Computed values

[r2SCAN meta-GGA] NaO4Re (I41/a) (remark: doubtful: it includes the strain energy of another functional's geometry): formation energy = -1.9 eV per atom [experiment: formation enthalpy -1042 kJ/mol (298.15 K)]
[DFT (PBEsol)] Mg2Si (Fm-3m): longitudinal speed of sound in a polycrystal = 7.644 km/s, transverse speed of sound in a polycrystal = 4.790 km/s, elastic Debye temperature = 568.6 K [experiment: Debye temperature 398 K]
[DFT (PBEsol)] alpha-germanium monotelluride: computed smallest direct gap = 0.496 eV
[r2SCAN meta-GGA] L10 ZnPt (P4/mmm): resistivity times mean free path, ρλ (mean over directions) = 10.64 10⁻¹⁶ Ω m², resistivity times mean free path, ρλ (in the basal plane) = 12.82 10⁻¹⁶ Ω m², resistivity times mean free path, ρλ (along c) = 7.945 10⁻¹⁶ Ω m², Poisson's ratio (Hill average) = 0.338, longitudinal speed of sound in a polycrystal = 4.382 km/s, transverse speed of sound in a polycrystal = 2.170 km/s
[PBE+D4] cubic diamond (carbon), uniaxial strain ∥ [001]: -0.8%: mean electron effective mass = 0.40 electron masses [experiment: unstrained C (diamond, Fd-3m): electron mass 0.386 m_e (single crystal, conductivity, time-resolved cyclotron resonance)]
[DFT (PBEsol)] anatase titania (I41/amd), ε_biax = -1% in the (001) plane: computed smallest direct gap = 2.486 eV [experiment: unstrained TiO2 (anatase, I41/amd): smallest direct gap 3.5 eV]
[WC] ZrMo2CN2 (P3m1): density of states within about 0.2 eV of the Fermi level = 0.509 states/eV per atom
[PET-OMat-S+D3(BJ) (machine-learned potential)] ordered Ga0.5Al0.5P (P3m1), ε_biax = -2% in the (0001) plane: volume = 20 Å³ per atom